DFT results

- SiCl3N(C(CH3)(NCH3))(CH3) adsorbed on the mixed Ni/Si-terminated NiSi(111) surface: rev-vdW-DF2 (remark: a lower, chelated state may have been missed) nearest-neighbour N_ads–Si_surf distance 1.98 angstrom, nearest-neighbour C_ads–Si_surf distance 2.04 angstrom, maximum C–N bond distance in the adsorbate 1.53 angstrom, d(C–C) in the adsorbate 1.53 angstrom, r(N–Si) within the adsorbate 1.72 angstrom, maximum Si–Cl bond distance in the adsorbate 2.06 angstrom
- amorphous indium gallium zinc oxide with an atomic ratio of In:Ga:Zn = 10:1:1, In atom (with a share of the trapped electrons; neighbours O at 2.12, 2.16, 2.18, 2.25 and 2.48 Å; nearest metal In at 2.74 Å; 5.03 Å from the defect) at interstitial H (charge -1; as a hydroxyl; nearest metals In at 2.6 Å, Zn at 2.6 Å, In at 2.7 Å, In at 2.8 Å and Zn at 2.9 Å): LAK ΔSCF on r2SCAN geometries (remark: not checked against measurements; a learned potential made the glass; it may ionize in a larger cell; metals trap two of the electrons, and in HSE06 such forms are almost never as stable as charge +1; without the cell's charged background, about 0.2 eV higher per unit of positive charge) In 3d BE shift vs. mean In BE of the defect-free film -0.71 eV